Relaxed structures from a DFT study of these cases:
- tris(acetylacetonato)ruthenium adsorbed on bare Co(0001)
- the reaction Ru(acac)3 → Ru(acac)2* + acac* (Ru(acac)3 = tris(acetylacetonato)ruthenium) on bare Co(0001)
- the reaction Ru(acac)3 → C15H20O6Ru* + H* (by C-H scission; Ru(acac)3 = tris(acetylacetonato)ruthenium) on bare Co(0001)

They can include metastable forms and reference structures, such as a clean host or a free molecule. Learned potentials proposed many of the starting structures, and made any amorphous part.

A slab (C15Co112H21O6Ru, net moment 200.4 μB), relaxed in r2SCAN+rVV10 with the first 56 atoms held:
155
Lattice="13.0347 0 0 -6.5174 11.2884 0 0 0 27.5" pbc="T T F"
Co 3.724 0.538 6
Co 10.242 0.538 6
Co -0.466 1.344 6
Co 6.052 1.344 6
Co 1.862 2.15 6
Co 8.38 2.15 6
Co 4.19 2.956 6
Co 10.707 2.956 6
Co 0 3.763 6
Co 6.517 3.763 6
Co 2.328 4.569 6
Co 8.845 4.569 6
Co -1.862 5.375 6
Co 4.655 5.375 6
Co 0.466 6.182 6
Co 6.983 6.182 6
Co -3.724 6.988 6
Co 2.793 6.988 6
Co -1.397 7.794 6
Co 5.121 7.794 6
Co 0.931 8.601 6
Co 7.448 8.601 6
Co -3.259 9.407 6
Co 3.259 9.407 6
Co -0.931 10.213 6
Co 5.586 10.213 6
Co -5.121 11.02 6
Co 1.397 11.02 6
Co 5.121 0.269 8.001
Co 11.638 0.269 8.001
Co 0.931 1.075 8.001
Co 7.448 1.075 8.001
Co 3.259 1.881 8.001
Co 9.776 1.881 8.001
Co -0.931 2.688 8.001
Co 5.586 2.688 8.001
Co 1.397 3.494 8.001
Co 7.914 3.494 8.001
Co 3.724 4.3 8.001
Co 10.242 4.3 8.001
Co -0.466 5.107 8.001
Co 6.052 5.107 8.001
Co 1.862 5.913 8.001
Co 8.38 5.913 8.001
Co -2.328 6.719 8.001
Co 4.19 6.719 8.001
Co 0 7.526 8.001
Co 6.517 7.526 8.001
Co -4.19 8.332 8.001
Co 2.328 8.332 8.001
Co -1.862 9.138 8.001
Co 4.655 9.138 8.001
Co 0.466 9.945 8.001
Co 6.983 9.945 8.001
Co -3.724 10.751 8.001
Co 2.793 10.751 8.001
Co 10.234 0.529 10.049
Co 10.705 2.946 10.049
Co -0.005 3.755 10.046
Co 2.328 4.579 10.045
Co -1.87 5.373 10.045
Co 0.46 6.18 10.043
Co -3.736 6.983 10.037
Co -1.404 7.798 10.036
Co -0.933 10.219 10.04
Co 3.718 0.533 10.055
Co -0.469 1.341 10.051
Co 6.046 1.349 10.055
Co 1.86 2.145 10.05
Co 8.374 2.155 10.052
Co 4.184 2.954 10.052
Co 6.507 3.775 10.067
Co 8.836 4.575 10.057
Co 4.671 5.387 10.084
Co 2.785 7.015 10.099
Co 5.141 7.781 10.085
Co 0.948 8.603 10.082
Co 7.451 8.588 10.138
Co -3.273 9.4 10.054
Co 3.236 9.393 10.088
Co 5.592 10.205 10.057
Co -5.132 11.007 10.062
Co 1.389 11.031 10.055
Co 7.003 6.179 10.158
Co -0.019 7.535 11.945
Co 5.117 0.278 11.979
Co 11.626 0.289 11.963
Co 0.927 1.073 11.97
Co 7.432 1.09 11.98
Co 3.248 1.871 11.983
Co 9.771 1.887 11.974
Co -0.927 2.681 11.983
Co 5.581 2.689 11.979
Co 1.387 3.477 11.959
Co 7.923 3.489 11.965
Co 3.709 4.271 11.953
Co 10.261 4.275 11.96
Co -0.481 5.09 11.954
Co 1.807 5.898 11.972
Co -2.285 6.709 11.971
Co 4.134 6.71 12.009
Co -4.112 8.312 12.043
Co -1.838 9.149 11.95
Co 4.612 9.177 11.952
Co 0.446 9.966 11.966
Co -3.722 10.746 11.963
Co 2.77 10.783 11.983
Co 6.036 5.078 12.108
Co 8.482 5.885 12.09
Co 6.943 9.972 12.064
Co 6.411 7.531 12.184
Co 2.28 8.377 12.238
O 7.016 8.771 13.719
O 6.594 6.09 13.85
O 3.901 6.83 13.928
C -4.667 8.511 13.939
C 7.964 5.936 14.014
C 8.797 7.129 13.986
H 1.669 5.417 14.115
C 2.673 7.357 14.1
H -4.119 10.555 14.341
H -3.249 6.987 14.418
C 2.494 8.753 14.378
H 1.463 9.048 14.557
H 7.824 3.903 14.683
C 1.68 6.374 14.664
H 0.668 6.779 14.687
Ru 5.554 7.642 14.833
H -2.878 9.361 14.769
C -3.952 9.553 14.756
H 2.021 11.27 14.934
H 9.404 4.655 14.976
C 8.327 4.831 14.966
C 3.429 9.631 15.025
H 10.241 0.449 15.13
O 4.593 9.325 15.405
C 2.965 11.006 15.412
H 2.013 6.134 15.681
H -4.343 9.554 15.777
H 7.995 5.104 15.977
O 4.535 6.606 16.233
O 6.995 8.022 16.184
H 2.851 11.048 16.499
C 7.098 7.52 17.35
C 4.947 6.298 17.397
H -3.812 7.631 17.484
H 3.702 4.582 17.593
C 6.167 6.678 17.961
C 8.352 7.905 18.083
C 3.985 5.454 18.184
H -4.655 8.988 18.217
H 3.074 6.026 18.376
H 6.389 6.328 18.959
H 4.406 5.132 19.133
H 8.418 7.423 19.056

A slab (C15Co112H21O6Ru, net moment 200.6 μB), relaxed in r2SCAN+rVV10 with the first 56 atoms held:
155
Lattice="13.0347 0 0 -6.5174 11.2884 0 0 0 27.5" pbc="T T F"
Co 3.724 0.538 6
Co 10.242 0.538 6
Co -0.466 1.344 6
Co 6.052 1.344 6
Co 1.862 2.15 6
Co 8.38 2.15 6
Co 4.19 2.956 6
Co 10.707 2.956 6
Co 0 3.763 6
Co 6.517 3.763 6
Co 2.328 4.569 6
Co 8.845 4.569 6
Co -1.862 5.375 6
Co 4.655 5.375 6
Co 0.466 6.182 6
Co 6.983 6.182 6
Co -3.724 6.988 6
Co 2.793 6.988 6
Co -1.397 7.794 6
Co 5.121 7.794 6
Co 0.931 8.601 6
Co 7.448 8.601 6
Co -3.259 9.407 6
Co 3.259 9.407 6
Co -0.931 10.213 6
Co 5.586 10.213 6
Co -5.121 11.02 6
Co 1.397 11.02 6
Co 5.121 0.269 8.001
Co 11.638 0.269 8.001
Co 0.931 1.075 8.001
Co 7.448 1.075 8.001
Co 3.259 1.881 8.001
Co 9.776 1.881 8.001
Co -0.931 2.688 8.001
Co 5.586 2.688 8.001
Co 1.397 3.494 8.001
Co 7.914 3.494 8.001
Co 3.724 4.3 8.001
Co 10.242 4.3 8.001
Co -0.466 5.107 8.001
Co 6.052 5.107 8.001
Co 1.862 5.913 8.001
Co 8.38 5.913 8.001
Co -2.328 6.719 8.001
Co 4.19 6.719 8.001
Co 0 7.526 8.001
Co 6.517 7.526 8.001
Co -4.19 8.332 8.001
Co 2.328 8.332 8.001
Co -1.862 9.138 8.001
Co 4.655 9.138 8.001
Co 0.466 9.945 8.001
Co 6.983 9.945 8.001
Co -3.724 10.751 8.001
Co 2.793 10.751 8.001
Co 3.708 0.541 10.029
Co 1.843 2.162 10.04
Co 4.179 2.964 10.044
Co 2.342 4.577 10.044
Co -1.839 5.393 10.026
Co 0.481 6.177 10.046
Co 2.808 6.997 10.047
Co 0.941 8.598 10.042
Co 7.448 8.599 10.049
Co -3.265 9.405 10.043
Co -0.927 10.208 10.033
Co 5.58 10.222 10.046
Co 10.227 0.557 10.094
Co 6.055 1.345 10.055
Co -0.467 1.357 10.067
Co 8.401 2.146 10.146
Co 10.716 2.909 10.068
Co -0.02 3.774 10.1
Co 6.509 3.779 10.089
Co 8.817 4.575 10.062
Co 4.676 5.384 10.08
Co 6.998 6.164 10.114
Co -3.723 6.96 10.124
Co -1.401 7.79 10.05
Co 5.133 7.798 10.059
Co 3.266 9.412 10.052
Co -5.136 11.022 10.052
Co 1.392 11.026 10.05
Co 10.238 4.272 11.839
Co 5.054 0.209 11.927
Co 3.212 1.86 11.946
Co -1.873 9.15 11.946
Co 11.643 0.286 11.966
Co 7.368 1.007 12.035
Co 0.9 1.087 11.982
Co 5.493 2.63 11.99
Co 1.413 3.506 11.963
Co 3.743 4.316 12
Co 1.904 5.918 11.954
Co -2.269 6.768 12.048
Co 4.201 6.76 11.976
Co 0.033 7.542 11.954
Co 6.534 7.518 11.985
Co 2.336 8.333 11.977
Co -4.211 8.352 11.963
Co 4.662 9.151 11.976
Co 0.463 9.927 11.965
Co 6.965 9.961 11.981
Co 2.781 10.732 11.968
Co -3.759 10.752 11.961
Co -0.932 2.728 12.132
Co 7.835 3.459 12.062
Co 6.022 5.129 12.121
Co -0.422 5.164 12.055
Co 9.738 1.82 12.237
Co 8.429 5.893 12.233
O 6.778 2.307 13.536
O -1.633 3.71 13.854
C 5.572 2.698 13.973
C 5.37 4.147 14.048
C -0.785 4.764 14.022
C -1.251 6.133 13.954
Ru 9.368 4.009 14.125
O 9.322 6.025 14.122
C -2.572 6.736 14.069
O 9.44 1.965 14.271
H 4.353 4.454 14.311
H -0.48 6.83 14.286
H 4.963 0.73 14.568
H -3.602 8.551 14.588
H -1.834 8.692 14.638
H 2.313 10.774 14.633
H 4.067 10.807 14.568
H 0.817 3.488 14.663
C 6.401 4.927 14.675
C -2.676 8.027 14.841
C 4.844 1.768 14.891
H 3.78 2.005 14.93
C 0.375 4.451 14.929
H 1.144 5.222 14.868
H 5.094 6.645 14.919
O 7.527 4.434 14.997
H 6.84 6.992 15.014
C 3.205 11.1 15.181
C 9.707 1.292 15.342
C 6.059 6.271 15.262
H 5.265 1.872 15.9
H -2.7 7.791 15.912
H 0.009 4.39 15.962
O 9.984 4.202 16.097
H 3.26 10.584 16.138
H 6.047 6.162 16.352
C 9.982 1.862 16.581
C 10.135 3.225 16.889
H 10.153 1.167 17.39
C 10.539 3.61 18.286
H -1.516 4.094 18.255
H 9.832 4.345 18.673
H 10.586 2.755 18.957

A slab (C15Co112H21O6Ru, net moment 201.2 μB), relaxed in r2SCAN+rVV10 with the first 56 atoms held:
155
Lattice="13.0347 0 0 -6.5174 11.2884 0 0 0 27.5" pbc="T T F"
Co 3.724 0.538 6
Co 10.242 0.538 6
Co -0.466 1.344 6
Co 6.052 1.344 6
Co 1.862 2.15 6
Co 8.38 2.15 6
Co 4.19 2.956 6
Co 10.707 2.956 6
Co 0 3.763 6
Co 6.517 3.763 6
Co 2.328 4.569 6
Co 8.845 4.569 6
Co -1.862 5.375 6
Co 4.655 5.375 6
Co 0.466 6.182 6
Co 6.983 6.182 6
Co -3.724 6.988 6
Co 2.793 6.988 6
Co -1.397 7.794 6
Co 5.121 7.794 6
Co 0.931 8.601 6
Co 7.448 8.601 6
Co -3.259 9.407 6
Co 3.259 9.407 6
Co -0.931 10.213 6
Co 5.586 10.213 6
Co -5.121 11.02 6
Co 1.397 11.02 6
Co 5.121 0.269 8.001
Co 11.638 0.269 8.001
Co 0.931 1.075 8.001
Co 7.448 1.075 8.001
Co 3.259 1.881 8.001
Co 9.776 1.881 8.001
Co -0.931 2.688 8.001
Co 5.586 2.688 8.001
Co 1.397 3.494 8.001
Co 7.914 3.494 8.001
Co 3.724 4.3 8.001
Co 10.242 4.3 8.001
Co -0.466 5.107 8.001
Co 6.052 5.107 8.001
Co 1.862 5.913 8.001
Co 8.38 5.913 8.001
Co -2.328 6.719 8.001
Co 4.19 6.719 8.001
Co 0 7.526 8.001
Co 6.517 7.526 8.001
Co -4.19 8.332 8.001
Co 2.328 8.332 8.001
Co -1.862 9.138 8.001
Co 4.655 9.138 8.001
Co 0.466 9.945 8.001
Co 6.983 9.945 8.001
Co -3.724 10.751 8.001
Co 2.793 10.751 8.001
Co 3.725 0.538 10.046
Co 1.851 2.149 10.046
Co 4.649 5.377 10.042
Co 6.985 6.177 10.046
Co 2.783 6.987 10.046
Co 7.45 8.599 10.038
Co -5.114 11.022 10.045
Co 10.255 0.519 10.14
Co -0.486 1.327 10.092
Co 6.062 1.349 10.091
Co 8.374 2.137 10.071
Co 4.195 2.954 10.06
Co 10.702 2.955 10.05
Co -0.008 3.757 10.056
Co 6.506 3.755 10.065
Co 2.318 4.566 10.052
Co 8.843 4.568 10.051
Co -1.863 5.377 10.057
Co 0.46 6.179 10.06
Co -3.723 6.985 10.061
Co -1.4 7.793 10.061
Co 5.114 7.808 10.053
Co 0.924 8.602 10.057
Co -3.256 9.404 10.059
Co 3.255 9.418 10.094
Co -0.93 10.212 10.053
Co 5.572 10.234 10.103
Co 1.411 11.028 10.104
Co 4.182 6.704 11.949
Co 6.54 7.508 11.946
Co 7.038 9.932 11.945
Co 5.109 0.243 11.96
Co 0.943 1.07 11.974
Co 3.238 1.877 11.955
Co 9.764 1.921 11.975
Co -0.936 2.694 11.979
Co 5.563 2.7 12.031
Co 1.389 3.493 11.98
Co 7.915 3.523 11.961
Co 3.699 4.311 11.958
Co 10.244 4.314 11.977
Co -0.468 5.108 11.982
Co 6.045 5.126 11.96
Co 1.851 5.908 11.984
Co 8.385 5.913 11.987
Co -2.327 6.716 11.991
Co -0.012 7.513 11.987
Co -4.178 8.323 11.981
Co 2.304 8.305 11.966
Co -1.87 9.124 11.988
Co 4.687 9.115 12.013
Co 0.445 9.93 11.987
Co -3.714 10.749 11.977
Co 7.438 1.09 12.066
Co 2.763 10.74 12.111
Co 11.677 0.287 12.23
H 4.697 8.411 13.765
H 4.962 1.877 13.902
H 5.986 3.373 13.927
C 4.516 10.626 14.026
O 3.144 10.767 14.048
C 11.838 0.485 14.334
C 4.992 9.26 14.44
H -0.131 0.307 14.47
C 5.478 2.61 14.56
H 6.073 9.224 14.574
O 7.459 1.344 14.725
H 0.235 2.639 14.812
H -1.17 3.713 14.94
C 11.365 1.645 15.043
H 4.717 3.121 15.146
H 0.191 7.577 15.091
C -0.729 2.782 15.302
C 6.5 1.903 15.372
H 4.491 8.988 15.37
O 10.225 1.742 15.57
Ru 8.864 0.243 15.727
O 0.987 10.092 15.736
C 0.062 7.979 16.103
H -0.914 8.466 16.122
H -0.593 2.881 16.382
C 1.14 8.986 16.359
C 6.322 1.947 16.762
H 0.089 7.153 16.811
O 3.675 10.528 16.842
H 5.439 2.466 17.105
C 2.213 8.675 17.206
C 3.366 9.436 17.431
O 8.275 0.851 17.526
C 7.18 1.469 17.746
H 2.155 7.726 17.722
H 5.357 8.813 17.874
C 4.406 8.943 18.395
H 4.122 8.004 18.865
C 6.87 1.69 19.196
H 4.566 9.7 19.165
H 5.917 2.193 19.341
H 7.665 2.287 19.648
H 6.857 0.729 19.713

A slab (C15Co112H21O6Ru, net moment 200.4 μB), relaxed in r2SCAN+rVV10 with the first 56 atoms held:
155
Lattice="13.0347 0 0 -6.5174 11.2884 0 0 0 27.5" pbc="T T F"
Co 3.724 0.538 6
Co 10.242 0.538 6
Co -0.466 1.344 6
Co 6.052 1.344 6
Co 1.862 2.15 6
Co 8.38 2.15 6
Co 4.19 2.956 6
Co 10.707 2.956 6
Co 0 3.763 6
Co 6.517 3.763 6
Co 2.328 4.569 6
Co 8.845 4.569 6
Co -1.862 5.375 6
Co 4.655 5.375 6
Co 0.466 6.182 6
Co 6.983 6.182 6
Co -3.724 6.988 6
Co 2.793 6.988 6
Co -1.397 7.794 6
Co 5.121 7.794 6
Co 0.931 8.601 6
Co 7.448 8.601 6
Co -3.259 9.407 6
Co 3.259 9.407 6
Co -0.931 10.213 6
Co 5.586 10.213 6
Co -5.121 11.02 6
Co 1.397 11.02 6
Co 5.121 0.269 8.001
Co 11.638 0.269 8.001
Co 0.931 1.075 8.001
Co 7.448 1.075 8.001
Co 3.259 1.881 8.001
Co 9.776 1.881 8.001
Co -0.931 2.688 8.001
Co 5.586 2.688 8.001
Co 1.397 3.494 8.001
Co 7.914 3.494 8.001
Co 3.724 4.3 8.001
Co 10.242 4.3 8.001
Co -0.466 5.107 8.001
Co 6.052 5.107 8.001
Co 1.862 5.913 8.001
Co 8.38 5.913 8.001
Co -2.328 6.719 8.001
Co 4.19 6.719 8.001
Co 0 7.526 8.001
Co 6.517 7.526 8.001
Co -4.19 8.332 8.001
Co 2.328 8.332 8.001
Co -1.862 9.138 8.001
Co 4.655 9.138 8.001
Co 0.466 9.945 8.001
Co 6.983 9.945 8.001
Co -3.724 10.751 8.001
Co 2.793 10.751 8.001
Co 10.235 0.528 10.049
Co 1.86 2.145 10.049
Co 10.705 2.945 10.049
Co -0.005 3.754 10.046
Co 2.328 4.579 10.046
Co -1.87 5.373 10.045
Co 0.461 6.18 10.043
Co -3.736 6.982 10.036
Co -1.404 7.797 10.036
Co -0.933 10.218 10.04
Co 3.718 0.533 10.056
Co -0.469 1.342 10.051
Co 6.045 1.349 10.055
Co 8.374 2.154 10.052
Co 4.185 2.953 10.051
Co 6.507 3.775 10.068
Co 8.837 4.575 10.057
Co 4.672 5.387 10.084
Co 2.785 7.015 10.1
Co 5.141 7.78 10.084
Co 0.949 8.603 10.081
Co 7.451 8.588 10.139
Co -3.273 9.399 10.053
Co 3.235 9.392 10.087
Co 5.592 10.205 10.057
Co -5.133 11.008 10.062
Co 1.389 11.031 10.054
Co 7.003 6.179 10.159
Co -0.019 7.536 11.945
Co -1.838 9.149 11.95
Co 5.117 0.277 11.978
Co 11.626 0.289 11.962
Co 0.928 1.073 11.97
Co 7.432 1.089 11.98
Co 3.248 1.871 11.982
Co 9.772 1.886 11.974
Co -0.926 2.682 11.983
Co 5.582 2.688 11.978
Co 1.387 3.477 11.958
Co 7.922 3.488 11.964
Co 3.711 4.271 11.953
Co 10.261 4.273 11.96
Co -0.48 5.09 11.954
Co 1.807 5.897 11.973
Co -2.285 6.709 11.972
Co 4.135 6.71 12.01
Co -4.111 8.311 12.042
Co 4.611 9.177 11.95
Co 0.447 9.964 11.965
Co -3.722 10.746 11.963
Co 2.771 10.784 11.981
Co 6.036 5.078 12.108
Co 8.483 5.883 12.09
Co 6.943 9.973 12.066
Co 6.413 7.533 12.184
Co 2.281 8.377 12.24
O 7.019 8.768 13.719
O 6.597 6.091 13.848
O 3.904 6.825 13.93
C -4.664 8.509 13.939
C 7.967 5.936 14.014
C 8.801 7.127 13.984
H 1.669 5.414 14.113
C 2.676 7.353 14.103
H -4.118 10.553 14.342
H -3.245 6.984 14.417
C 2.497 8.749 14.379
H 1.466 9.045 14.557
H 7.824 3.903 14.684
C 1.682 6.37 14.664
H 0.671 6.776 14.69
Ru 5.556 7.64 14.833
H -2.875 9.361 14.766
C -3.95 9.551 14.756
H 2.054 11.287 14.883
H 9.405 4.653 14.974
C 8.329 4.83 14.966
C 3.432 9.629 15.023
H 10.264 0.44 15.2
O 4.598 9.324 15.402
C 2.963 11.001 15.412
H 2.017 6.126 15.68
H -4.339 9.551 15.777
H 7.998 5.104 15.977
O 4.536 6.607 16.235
O 6.996 8.023 16.184
H 2.775 11.017 16.49
C 4.947 6.302 17.401
C 7.099 7.523 17.351
H -3.812 7.666 17.478
H 3.706 4.584 17.604
C 6.167 6.683 17.964
C 8.35 7.912 18.087
C 3.985 5.461 18.189
H -4.674 8.993 18.244
H 3.071 6.032 18.373
H 6.388 6.336 18.963
H 8.429 7.412 19.049
H 4.402 5.146 19.143

A slab (C15Co112H21O6Ru, net moment 200.3 μB), relaxed in r2SCAN+rVV10 with the first 56 atoms held:
155
Lattice="13.0347 0 0 -6.5174 11.2884 0 0 0 27.5" pbc="T T F"
Co 3.724 0.538 6
Co 10.242 0.538 6
Co -0.466 1.344 6
Co 6.052 1.344 6
Co 1.862 2.15 6
Co 8.38 2.15 6
Co 4.19 2.956 6
Co 10.707 2.956 6
Co 0 3.763 6
Co 6.517 3.763 6
Co 2.328 4.569 6
Co 8.845 4.569 6
Co -1.862 5.375 6
Co 4.655 5.375 6
Co 0.466 6.182 6
Co 6.983 6.182 6
Co -3.724 6.988 6
Co 2.793 6.988 6
Co -1.397 7.794 6
Co 5.121 7.794 6
Co 0.931 8.601 6
Co 7.448 8.601 6
Co -3.259 9.407 6
Co 3.259 9.407 6
Co -0.931 10.213 6
Co 5.586 10.213 6
Co -5.121 11.02 6
Co 1.397 11.02 6
Co 5.121 0.269 8.001
Co 11.638 0.269 8.001
Co 0.931 1.075 8.001
Co 7.448 1.075 8.001
Co 3.259 1.881 8.001
Co 9.776 1.881 8.001
Co -0.931 2.688 8.001
Co 5.586 2.688 8.001
Co 1.397 3.494 8.001
Co 7.914 3.494 8.001
Co 3.724 4.3 8.001
Co 10.242 4.3 8.001
Co -0.466 5.107 8.001
Co 6.052 5.107 8.001
Co 1.862 5.913 8.001
Co 8.38 5.913 8.001
Co -2.328 6.719 8.001
Co 4.19 6.719 8.001
Co 0 7.526 8.001
Co 6.517 7.526 8.001
Co -4.19 8.332 8.001
Co 2.328 8.332 8.001
Co -1.862 9.138 8.001
Co 4.655 9.138 8.001
Co 0.466 9.945 8.001
Co 6.983 9.945 8.001
Co -3.724 10.751 8.001
Co 2.793 10.751 8.001
Co -0.473 1.345 10.038
Co 10.699 2.956 10.047
Co -0.011 3.777 10.04
Co 2.322 4.568 10.04
Co -1.863 5.391 10.04
Co 4.654 5.358 10.044
Co 0.463 6.192 10.047
Co 2.794 6.984 10.046
Co 5.121 7.776 10.045
Co 7.443 8.587 10.04
Co 5.579 10.205 10.035
Co -5.128 11.009 10.037
Co 3.703 0.538 10.052
Co 10.224 0.528 10.076
Co 6.049 1.367 10.097
Co 1.863 2.158 10.052
Co 8.382 2.155 10.056
Co 4.201 2.928 10.137
Co 6.511 3.734 10.118
Co 8.835 4.56 10.06
Co 6.975 6.164 10.058
Co -3.732 6.986 10.05
Co -1.405 7.807 10.067
Co 0.929 8.615 10.072
Co -3.255 9.42 10.09
Co 3.255 9.411 10.063
Co -0.903 10.196 10.087
Co 1.407 11.018 10.118
Co 5.104 0.24 11.943
Co 1.371 3.531 11.949
Co 10.277 4.342 11.942
Co 6.969 9.906 11.948
Co 11.681 0.243 11.961
Co 0.896 1.064 11.95
Co 7.416 1.091 12.033
Co 9.876 1.872 12.004
Co -0.914 2.702 11.951
Co 3.707 4.344 11.961
Co -0.47 5.132 11.977
Co 6.043 5.083 11.993
Co 1.854 5.925 11.965
Co 8.374 5.913 11.978
Co -2.334 6.743 11.981
Co 4.199 6.71 11.972
Co -0.009 7.531 11.97
Co 6.522 7.506 11.98
Co -4.203 8.32 11.966
Co 2.345 8.304 11.96
Co 4.689 9.098 11.954
Co -3.798 10.762 12.05
Co 3.147 1.901 12.067
Co 7.921 3.563 12.056
Co -1.877 9.142 12.077
Co 0.536 9.944 12.097
Co 2.873 10.703 12.096
Co 5.485 2.664 12.328
O 8.503 2.086 13.377
O -1.871 10.529 13.709
C 2.726 0.736 13.96
C 9.529 1.538 14.026
C -3.209 10.698 13.981
C 3.309 2.059 14.116
C 9.596 0.097 14.19
Ru 5.962 0.776 14.232
O 4.629 2.276 14.235
O 0.781 10.469 14.214
H 1.687 0.724 14.293
C 2.094 10.37 14.306
H 1.973 8.226 14.47
H 1.439 3.049 14.592
H 2.871 4.097 14.629
H -3.466 8.661 14.609
H 4.039 11.075 14.593
H 10.238 3.452 14.675
H 3.592 8.879 14.823
C 2.499 3.095 14.853
C 2.522 9.061 14.919
H -4.87 9.701 14.909
C -3.78 9.663 14.91
C 10.274 2.409 14.991
H 11.317 2.098 15.068
O 6.994 2.231 15.231
H 6.868 4.779 15.803
H 2.612 2.926 15.932
H -3.403 9.85 15.922
H 9.811 2.313 15.981
H 2.248 9.088 15.98
O 5.26 0.171 16.085
C 6.633 2.744 16.336
H 8.296 4.077 16.538
C 7.206 4.107 16.598
C 5.218 0.886 17.138
C 5.792 2.149 17.284
H 6.906 4.504 17.566
H 3.424 0.12 17.999
H 5.623 2.677 18.211
C 4.469 0.265 18.285
H -1.633 10.566 18.491
H 4.512 0.875 19.185

A slab (C15Co112H21O6Ru, net moment 200.8 μB), relaxed in r2SCAN+rVV10 with the first 56 atoms held:
155
Lattice="13.0347 0 0 -6.5174 11.2884 0 0 0 27.5" pbc="T T F"
Co 3.724 0.538 6
Co 10.242 0.538 6
Co -0.466 1.344 6
Co 6.052 1.344 6
Co 1.862 2.15 6
Co 8.38 2.15 6
Co 4.19 2.956 6
Co 10.707 2.956 6
Co 0 3.763 6
Co 6.517 3.763 6
Co 2.328 4.569 6
Co 8.845 4.569 6
Co -1.862 5.375 6
Co 4.655 5.375 6
Co 0.466 6.182 6
Co 6.983 6.182 6
Co -3.724 6.988 6
Co 2.793 6.988 6
Co -1.397 7.794 6
Co 5.121 7.794 6
Co 0.931 8.601 6
Co 7.448 8.601 6
Co -3.259 9.407 6
Co 3.259 9.407 6
Co -0.931 10.213 6
Co 5.586 10.213 6
Co -5.121 11.02 6
Co 1.397 11.02 6
Co 5.121 0.269 8.001
Co 11.638 0.269 8.001
Co 0.931 1.075 8.001
Co 7.448 1.075 8.001
Co 3.259 1.881 8.001
Co 9.776 1.881 8.001
Co -0.931 2.688 8.001
Co 5.586 2.688 8.001
Co 1.397 3.494 8.001
Co 7.914 3.494 8.001
Co 3.724 4.3 8.001
Co 10.242 4.3 8.001
Co -0.466 5.107 8.001
Co 6.052 5.107 8.001
Co 1.862 5.913 8.001
Co 8.38 5.913 8.001
Co -2.328 6.719 8.001
Co 4.19 6.719 8.001
Co 0 7.526 8.001
Co 6.517 7.526 8.001
Co -4.19 8.332 8.001
Co 2.328 8.332 8.001
Co -1.862 9.138 8.001
Co 4.655 9.138 8.001
Co 0.466 9.945 8.001
Co 6.983 9.945 8.001
Co -3.724 10.751 8.001
Co 2.793 10.751 8.001
Co 3.721 0.526 10.046
Co 10.236 0.535 10.043
Co 1.865 2.143 10.037
Co 4.199 2.955 10.047
Co 2.327 4.57 10.028
Co 0.456 6.173 10.045
Co -3.734 6.984 10.048
Co 2.795 6.984 10.046
Co 5.583 10.22 10.049
Co -5.127 11.018 10.048
Co 6.051 1.348 10.05
Co -0.478 1.366 10.09
Co 8.377 2.169 10.072
Co 10.732 2.97 10.142
Co -0.012 3.739 10.087
Co 6.532 3.783 10.144
Co 8.861 4.551 10.084
Co -1.876 5.372 10.079
Co 4.684 5.371 10.086
Co 6.966 6.159 10.097
Co -1.401 7.794 10.05
Co 5.117 7.8 10.05
Co 0.931 8.599 10.056
Co 7.442 8.595 10.051
Co -3.263 9.405 10.057
Co 3.253 9.4 10.054
Co -0.931 10.208 10.053
Co 1.394 11.019 10.054
Co 3.243 1.866 11.945
Co 1.43 3.476 11.95
Co 3.702 4.313 11.942
Co 5.108 0.25 11.96
Co 11.641 0.256 11.971
Co 7.427 1.038 11.963
Co 0.939 1.065 11.97
Co 9.772 1.836 11.964
Co 5.539 2.678 11.988
Co -0.442 5.101 11.959
Co 1.873 5.921 11.951
Co 8.374 5.934 11.964
Co 4.177 6.731 11.968
Co -2.332 6.75 11.971
Co 0.004 7.53 11.962
Co 6.503 7.548 11.973
Co -4.197 8.347 11.969
Co 2.322 8.332 11.987
Co -1.864 9.141 11.982
Co 4.649 9.139 11.969
Co 0.458 9.933 11.985
Co 6.98 9.953 11.971
Co -3.727 10.746 11.983
Co 2.788 10.731 11.969
Co 7.938 3.445 12.107
Co 10.238 4.317 12.111
Co -0.902 2.663 12.264
Co 6.023 5.126 12.254
O 7.442 3.294 13.998
O -2.262 4.477 13.989
H 5.07 2.14 14.121
C -1.096 3.794 14.12
C 6.272 3.964 14.117
H 0.099 5.616 14.172
C -1.065 2.386 14.374
C 6.219 5.372 14.369
H -0.084 1.984 14.611
H 4.2 3.604 14.646
H 0.979 4.141 14.636
H 5.231 5.759 14.601
C 5.165 3.096 14.66
C 0.013 4.647 14.684
H 6.079 8.002 14.686
H 5.536 11.041 14.694
C 10.889 1.57 14.848
C 7.284 6.211 14.841
Ru 9.1 3.908 15.038
H 7.81 8.274 15.022
H 3.8 10.807 15.026
O 9.717 1.971 15.094
O 8.466 5.838 15.085
C 11.185 0.147 15.225
C 6.956 7.626 15.218
H 5.446 2.84 15.688
H -0.252 4.861 15.725
H 11.385 0.117 16.302
H 6.752 7.65 16.295
O 7.731 3.505 16.457
O 10.458 4.344 16.456
C 7.893 3.615 17.715
C 10.264 4.339 17.715
H 5.857 3.943 18.249
H -1.244 5.732 18.227
H 6.353 2.257 18.284
H -0.744 4.048 18.306
C 9.069 4.009 18.358
C 6.674 3.272 18.524
C -1.567 4.732 18.524
H 9.056 4.051 19.437
H 6.856 3.35 19.593
H -1.769 4.72 19.592
